Calculated properties

Formula & Space group & Functional & Remark & Result \\
\hline
orthorhombic PtAgC4N4 & Cmcm & r2SCAN+D3(BJ) & without LO-TO splitting & highest Γ-point phonon frequency 2275 cm^-1 \\
monoclinic Ga4AlAs3N2 & C2 & HISS & without LO-TO splitting & highest Γ-point phonon frequency 603 cm^-1 \\
tetragonal CaPtSn & P4/nmm & HSE06 & - & formation energy -0.8 eV per atom \\
VRuRhZn & F-43m & BLYP & - & near-Fermi-level density of states (DOS, window half-width ≈ 0.2 eV) 0.384 states/eV per atom; ⟨v_F⟩ 2.272 10⁵ m/s \\
tetragonal ordered In0.8Al0.2As & I-4 & PET-OMat-S (machine-learned potential) & - & lowest ω_opt(Γ) (< 0 if imaginary) 61.61 cm^-1; directionally averaged lattice thermal conductivity κ_L at room temperature 12.22 W/(m·K); lattice thermal conductivity κ_⊥ (normal to c) at room temperature 12.58 W/(m·K); phonon thermal conductivity along the c-axis at room temperature 11.52 W/(m·K); average lattice thermal conductivity of the isotopically pure crystal at room temperature 12.23 W/(m·K) \\
ZrSnO4 & I41/amd & HSE06 & - & calculated minimum direct energy gap 4.468 eV \\
rhombohedral SnGeTe3 & R-3 & LDA & - & calculated band gap E_g 0.0 eV \\
monoclinic Ta2VCo2Ni & C2/m & PBEsol & - & B_0 253 GPa \\